Calculated properties

crystal	symmetry	method	result
Cr2W2N5	I4/mmm, #139	r2SCAN meta-GGA	density 9.92 g/cm³; cohesive energy 5.78 eV/atom; states at Fermi level 0.141 per eV per atom
Li2VO2	P-3m1, #164	r2SCAN meta-GGA	magnetic moment 0.00 μB per atom
Mn6Pd6Ge5	P-62m, #189	DFT (PBE)	density 8.56 g/cm³; energy above competing phases 79 meV/atom; cohesive energy 4.03 eV/atom; states at Fermi level 0.46 per eV per atom
K2Hg6S7	P-421m	HSEsol	volume 25.7 Å³ per atom